Simulation summary

Crystal  Space group  Method  Calculated band gap [eV]
KScO₂ (potassium scandium oxide)  R-3m  r2SCAN+rVV10  4.16